DFT results

| compound | symmetry | system | functional | result |
|---|---|---|---|---|
| Be₂Zn₃Te₅ | R3m, No. 160 | - | mTASK | conduction-band effective mass 0.29 mₑ |
| Sb₄S₃Se₂Te | P3m1, No. 156 | +1.5% strain along [11̄00], no Poisson relaxation | BEEF-vdW | calculated Eg^dir 0.603 eV |
| BaLuCuAlO₅ | P4mm, No. 99 | using the BaLuCuFeO₅ cell parameters | GGA-PBEsol | D(E) averaged from about 0.2 eV below to about 0.2 eV above EF 0.093 states/eV per atom |
| Mg₄ZnS₅ | R3̄m, No. 166 | - | r²SCAN | heat of formation -1.47 eV/atom |